DFT results

OH-terminated amorphous SiO2 (4.1 OH nm⁻²), band of the C-C stretch of CH2 bonded to C and Si (mixed with the C-C stretch of CH3 bonded to C; rock of CH3 bonded to C; one mode per cell) at the reacting site after the step O-H* + O-Si(nPr)Cl2* → (O)2Si(nPr)Cl* + HCl (earlier: Si(nPr)Cl3 binds at O-H and loses Cl as HCl), supercell cross-section 1.5 nm² by rev-vdW-DF2 (remark: not checked against measurements; one small patch, and a learned potential made the glass; the product may have lower forms) → infrared intensity (per cell, field normal to the surface) 0.7 km/mol